Calculated properties

According to LAK on r2SCAN geometries, an O atom (bonded to 1 In and 2 Ga; 3.31 Å from the defect) at an O vacancy holding one H (charge -1; as H on metal; the missing O was bonded to 3 In and 1 Ga; nearest metals Ga at 2.0 Å, Ga at 2.2 Å, In at 2.3 Å, In at 2.3 Å and In at 2.9 Å) in amorphous InGaZnO4 (a-InGaZnO4) (remark: such values missed their lab check; a learned potential made the glass; metals trap two of the electrons, and in HSE06 such forms are almost never as stable as charge +1; includes a lasting rearrangement of the glass) has a ¹⁷O quadrupole coupling constant (C_Q) of -4.11 MHz.